Hf2InGa (P4/mmm) was studied in r2SCAN+SOC, where its near-Fermi-level density of states (DOS, window half-width ≈ 0.2 eV) equals 0.610 states/eV per atom.
ZrNbCGe (P3̄m1) was studied in r2SCAN+D3(BJ)-ATM, where its near-Fermi-level density of states (DOS, window half-width ≈ 0.2 eV) equals 0.365 states/eV per atom.
NaO3 (P21) (at 20 GPa) was studied in optB88-vdW (remark: doubtful: the cell's symmetry or starting geometry may have kept it from a lower structure), where its near-Fermi-level density of states (DOS, window half-width ≈ 0.2 eV) equals 0.556 states/eV per atom.
VSeCl (C2/m) was studied in PBEsol, where its near-Fermi-level density of states (DOS, window half-width ≈ 0.2 eV) equals 0.535 states/eV per atom, its spin polarization near E_F equals -31.20 % and its largest local spin magnetic moment μ_spin equals 0.466 Bohr magnetons.
ZrReSi (P6̄2m) was studied in HSE12s, where its near-Fermi-level density of states (DOS, window half-width ≈ 0.2 eV) equals 0.224 states/eV per atom.
Within r²SCAN, Nb₃TiRh₂ (P4mm) is found to have a near-Fermi-level density of states (DOS, window half-width ≈ 0.2 eV) of 0.904 states/eV per atom.
Pd₂In₃ (P3̄m1) (biaxially strained by -1.6% in the (0001) plane) was studied in SCAN, where its near-Fermi-level density of states (DOS, window half-width ≈ 0.2 eV) equals 0.253 states/eV per atom.
Within LDA, Nb₅Ru (P4/mmm) (-0.8% [100] uniaxial strain) is found to have a near-Fermi-level density of states (DOS, window half-width ≈ 0.2 eV) of 0.792 states/eV per atom.
Ni₂AgGe (P4/mmm) was studied in PBEsol, where its near-Fermi-level density of states (DOS, window half-width ≈ 0.2 eV) equals 0.710 states/eV per atom, its average v_F equals 3.169 10⁵ m/s, its G_VRH equals 38.17 GPa, its VRH Young's modulus equals 106.6 GPa, its elastic stiffness c11 equals 257.8 GPa and its elastic stiffness c12 equals 87.65 GPa.
Within r²SCAN, Hf₃Se (Cmcm) is found to have a near-Fermi-level density of states (DOS, window half-width ≈ 0.2 eV) of 0.565 states/eV per atom.
Mo₂TiS₅Se (Cm) (in the unit cell of Hf₂TiS₅Se) was studied in PBEsol, where its near-Fermi-level density of states (DOS, window half-width ≈ 0.2 eV) equals 0.448 states/eV per atom.
Hf3In3Al2 (P-62m) was studied in vdW-DF3-opt2, where its near-Fermi-level density of states (DOS, window half-width ≈ 0.2 eV) equals 0.551 states/eV per atom.
Zr2PdNiZn2In2 (P-4m2) was studied in HISS, where its near-Fermi-level density of states (DOS, window half-width ≈ 0.2 eV) equals 0.276 states/eV per atom.
Within LDA, ScTiAl₄ (F4̄3m) is found to have a near-Fermi-level density of states (DOS, window half-width ≈ 0.2 eV) of 0.500 states/eV per atom.
Within HSE06, ScGe (Cmcm) (biaxially strained by -0.8% in the (001) plane) is found to have a near-Fermi-level density of states (DOS, window half-width ≈ 0.2 eV) of 0.391 states/eV per atom, an average v_F of 5.886 10⁵ m/s, an E_strained − E_unstrained of 1.551 meV atom⁻¹ and an average in-plane normal stress (+ tensile, − compressive) of -1.741 GPa.
VMoGe₄ (C2/m) was studied in HSE06, where its near-Fermi-level density of states (DOS, window half-width ≈ 0.2 eV) equals 0.311 states/eV per atom.